Cd3BN3 (P4/mmm); DFT (PBEsol); computed bandgap energy: 0.0 eV
Au1 Co1 Nb1 Y1 (Amm2, No. 38), -0.75% strain applied along the [001] axis; r2SCAN meta-GGA; V/N: 19 Å3/atom
ScInN2 (R-3m); DFT (PBEsol); conduction-band effective mass: 0.69 m_0
GaAl2N3 (Immm); DFT (PBE); cell length a: 2.928 angstrom; b-axis length: 4.139 angstrom; cell length c: 8.790 angstrom; crystallographic density Dx: 5.166 g/cm³; mean distance to the closest neighbouring atom: 2.043 angstrom; minimum first-shell distance around Ga: 2.070 angstrom